Crystal	System	Functional	Remark	Result
clean NiSi(010) (Pnma setting, b the shortest axis)	surface Ni atom (bonded to H and 4 Si; 0.1 Å above the adsorbate-free surface's top heavy atom) beside reacted SiH2I2 (split into SiH2 (on Ni and Si), I (on Ni) and I (on Si)), coverage 0.89 per nm²	RPBE ΔSCF on r2SCAN+rVV10 geometries	its lab check passed, but had no case like this; the thin slab distorts; the surface is metastable, as it has a lower form; its calibration, in a metal, may not carry over; other products may be lower	binding energy of the Ni 2p3/2 photoemission line (zero at the Fermi level, calibrated using one measured line) 852.95 eV
bare NiAl(110)	surface Ni atom (bonded to 6 Al and 4 Ni, and to Si of the adsorbate; 0.1 Å below the adsorbate-free surface's top heavy atom; one of 2 alike) beside intact adsorbed SiF2, coverage 1.08 per nm²	PBEsol ΔSCF on r2SCAN+rVV10 geometries	its lab check passed, but had no case like this	binding energy of the Ni 2p3/2 photoemission line (zero at the Fermi level, calibrated using one measured line) 853.13 eV; Ni 2p3/2 core-level shift with respect to the substrate line 0.26 eV